Simulation summary

Cu (space group Fm-3m), Al-H pair (Al on Cu's site and interstitial H), 108-site supercell, 4.00 Å apart, sharing 1 host neighbour, H beside 6 Cu by r2SCAN → shortest H-Cu distance 1.82 Å